triclinic Ba4N4Zr in P-1, electron carriers | r2SCAN+SOC | Seebeck coefficient at 300 K and a carrier concentration of 1e+18 cm⁻³ -507 uV/K | Seebeck coefficient at 300 K and a carrier concentration of 1e+19 cm⁻³ -311 uV/K | Seebeck coefficient at 300 K and a carrier concentration of 1e+20 cm⁻³ -132 uV/K | Seebeck coefficient at 300 K and a carrier concentration of 1e+21 cm⁻³ -32 uV/K
Ge2Sb2Se5 in P-3m1, holes | HSE06+SOC | Seebeck coefficient at 300 K and a carrier concentration of 1e+18 cm⁻³ 13 uV/K | Seebeck coefficient at 300 K and a carrier concentration of 1e+19 cm⁻³ 37 uV/K | Seebeck coefficient at 300 K and a carrier concentration of 1e+20 cm⁻³ 76 uV/K | Seebeck coefficient at 300 K and a carrier concentration of 1e+21 cm⁻³ 12 uV/K
NaZnP in P4/nmm, holes | HSE06+SOC | Seebeck coefficient at 300 K and a carrier concentration of 1e+18 cm⁻³ 576 uV/K | Seebeck coefficient at 300 K and a carrier concentration of 1e+19 cm⁻³ 379 uV/K | Seebeck coefficient at 300 K and a carrier concentration of 1e+20 cm⁻³ 194 uV/K | Seebeck coefficient at 300 K and a carrier concentration of 1e+21 cm⁻³ 65 uV/K
orthorhombic Ba2CaOSb2Sr in Immm, electron carriers | HSE06+SOC | Seebeck coefficient at 300 K and a carrier concentration of 1e+18 cm⁻³ -323 uV/K | Seebeck coefficient at 300 K and a carrier concentration of 1e+19 cm⁻³ -145 uV/K | Seebeck coefficient at 300 K and a carrier concentration of 1e+20 cm⁻³ -42 uV/K